Simulation summary

At the PBEsol level, Ta₂IrAl (space group Pmmm) (on the lattice of Ta2CuAl) shows a mean NN distance of 2.750 Å and a mean distance d_avg of the 12 nearest atoms from the Ir site of 2.792 Å.